CuGa₂PtSr [No. 119] by optB88-vdW (remark: doubtful: it includes the strain energy of another functional's geometry) => formation energy -0.58 eV/atom